orthorhombic BaTeSeS (Pmm2) by PET-OMAD-S (machine-learned potential) (remark: doubtful: the cell and its end members may not have kept one structure) → E_mix (ref. BaTeSe2 and BaTeS2, both P4mm) 10.39 meV atom⁻¹